First-principles data

Au2CaIn8Ir2Sr3 (Cm) by r²SCAN => average distance between Sr and its 13 nearest neighbours 3.463 Å, average distance between Ca and its 13 nearest neighbours 3.402 Å